First-principles data

DFT (r2SCAN) predicts that CrMn5Fe2 [I4/mmm] (remark: doubtful: the cell may not be fully relaxed) has a density of states within about 0.4 eV of the Fermi level of 0.947 states/eV per atom.
DFT (PBEsol) gives a slab model of the (11-20) surface of NiSn (about 14 Å thick, with Al for the outermost Sn) a work function of 4.33 eV.
WC predicts that Sn_Al (site 1 of 2) in Ga3Al4P7 [#44] (1 in 8) (remark: doubtful: it includes the strain energy of another functional's geometry) has a substitution energy of 2.02 eV.
DFT (r2SCAN) gives Rb2CaSn [#63] a formation energy of -0.16 eV per atom.
DFT (PBEsol) gives a slab model of the (11-20) surface of YCuP (about 8 Å thick (on the ordered crystal's own axes), with Ag for the outermost Cu) a work function of 4.23 eV.
PET-MAD-S 1.6 (machine-learned potential) gives the (010) surface of Sr2PtZn [Amm2] (6.7 Å film) a surface energy of 0.76 J/m².
MS0 predicts that PrCu2P2 [#129] has a density of states within about 0.4 eV of the Fermi level of 0.438 states/eV per atom, a spin polarisation near the Fermi level of 56.74 % and a largest spin moment on one atom of 2.064 μB.
hybrid DFT (HSE06) gives InAlGaBP4 [Pm] a density of 3.729 g/cm³, a mean distance to the nearest neighbour of 2.197 Å, a lattice constant a of 6.562 Å, a lattice constant b of 3.768 Å, a lattice constant c of 6.601 Å and a β of the conventional cell of 109.1 °.
DFT (PBEsol) gives Pb_In (6-fold site) in a sheet of In3Se4 (1 in 12) a density of states within about 0.4 eV of the Fermi level of 0.185 states/eV per atom.
optB88-vdW gives Nb4Ga2BC [P-31m] a density of states within about 0.4 eV of the Fermi level of 0.380 states/eV per atom.
EV93 gives Cu_i^{×} in BaTiP2S8 [#147] (36-atom cell) a calculated widest gap near the Fermi level of 0.626 eV and a calculated gap between filled and empty levels of 0.048 eV.
r²SCAN+rVV10 predicts that Ag_Rh in Sc4Rh2CoZn [#166] (1 in 8) has a substitution energy of 1.62 eV.
SOGGA gives NpOSe (100) [#129] (9.5 Å film) a largest spin moment on one atom of 3.367 μB.
r²SCAN+SOC gives the (001) surface of MgRh4Ge6 [I-42m] (9.0 Å film) a work function of 5.03 eV.
DFT (LDA) gives a 2D sheet of Hf3TiS2Se6 [#12] (1 layer) an electron affinity of 5.49 eV.
DFT (r2SCAN) gives v_Ge^{×} in V6GeSb [#200] (32-atom cell) a mean outward shift of the defect site's first shell of neighbours of 0.024 Å and a largest shift of a host atom of 0.025 Å.
hybrid DFT (HSE06) predicts that Sb_Sn in YIn2SnSe4 [#10] (1 in 4) (remark: doubtful: it includes the strain energy of another functional's geometry) has a substitution energy of 0.22 eV.
optB88-vdW gives Al_Zn (site 1 of 2) in HgZn2S3 [#160] (1 in 8) (remark: doubtful: it includes the strain energy of another functional's geometry) a substitution energy of 0.36 eV.
hybrid DFT (HSE06) predicts that a slab model of the (100) surface of PdCu8 (about 12 Å thick ({110} on the underlying cubic axes), with Zn for the outermost Cu) has a calculated band gap of 0.00 eV.
HISS predicts that the (100) surface of CsHgBrI2 [P21/m] (7.8 Å film) (remark: doubtful: it includes the strain energy of another functional's geometry) has a surface energy of 0.04 J/m².
MS-PBEl predicts that Ba4SrCa3 [#123] has a density of states within about 0.4 eV of the Fermi level of 1.552 states/eV per atom.
DFT (LDA) predicts that Au_Pd in VPd12 [#204] (1 in 24) has a density of states within about 0.4 eV of the Fermi level of 1.249 states/eV per atom.
DFT (r2SCAN) predicts that Cu2ZnSiS2Te2 [#42] has a lattice constant a of 7.853 Å, a lattice constant b of 8.050 Å and a lattice constant c of 11.15 Å.
PBEsol+D3(BJ) gives Mg3BN3 (0001) [#176] (4.5 Å film) an ionization energy of 4.80 eV.
DFT (PBEsol) gives InGaNAs [#26] a bulk modulus of 96 GPa.
MACE-MPA-0 (machine-learned potential) predicts that Fe4NiAl5 [#123] has a shear modulus (Hill average) of 93.54 GPa, a Young's modulus (Hill average) of 233.1 GPa, an elastic constant C11 of 222.2 GPa, an elastic constant C12 of 124.8 GPa, an elastic constant C13 of 114.9 GPa and an elastic constant C33 of 224.0 GPa.
optB88-vdW gives Ba2HgAsSb (010) [#11] (14.1 Å film) a calculated smallest direct gap of 0.847 eV.
hybrid DFT (HSE06) predicts that Co_Zn in Cu2ZnSnS4 [#82] (1 in 4) has a calculated widest gap near the Fermi level of 1.345 eV, a calculated gap between filled and empty levels of 1.345 eV, a net spin moment of the cell of 3 μB and a largest spin moment on one atom of 2.500 μB.
PET-MAD-S 1.6 (machine-learned potential) predicts that Y4P3Sb [#65] has a shear modulus (Hill average) of 53.61 GPa, a Young's modulus (Hill average) of 130.2 GPa, a highest zone-centre vibration of the computed cell of 277.6 cm⁻¹, a Poisson's ratio (Hill average) of 0.214, a longitudinal speed of sound in a polycrystal of 5.535 km/s and a transverse speed of sound in a polycrystal of 3.339 km/s.
rev-vdW-DF2 predicts that Ba3ScNb2O9 [#164] has a density of states within about 0.4 eV of the Fermi level of 0.203 states/eV per atom.
hybrid DFT (HSE06) predicts that Hg2SiTe4 [#121] has a volume of 34.7 Å³ per atom.
PET-OMAD-S (machine-learned potential) gives Ti2TaAl3 (010) [#65] (17.8 Å film) a surface energy of 1.73 J/m².